DFT results

With r2SCAN meta-GGA, we obtain for CaMgSn2O6 (calcium magnesium tin oxide) in R3 an energy of mixing ΔE_mix (reference states: CaSnO3 and MgSnO3, both in space group R-3) of 15.53 meV/atom.